Calculated properties

- ordered Hg0.6Zn0.4S in I-4m2: r2SCAN E_f -0.49 eV per atom